orthorhombic NiSi [Pmmn, #59], (010)-oriented surface, film thickness 4.9 Å by DFT (PBEsol) => surface energy per unit area 2.0 J m-2
CuPt-ordered In0.5Ga0.5P [R3m, #160], (11-20)-oriented surface, film thickness 8.0 Å by rSCAN (remark: doubtful: it includes the strain energy of another functional's geometry) => surface energy per unit area 0.7 J m-2
orthorhombic GeNiPdSi [Pmn2_1, #31], (100)-oriented surface, film thickness 6.7 Å by DFT (PBE) => surface energy per unit area 1.3 J m-2
cubic BrH4N [P-43m, #215], (110)-oriented surface, film thickness 8.4 Å by PET-OMAD-S+D3(BJ) (machine-learned potential) => surface energy per unit area 0.3 J m-2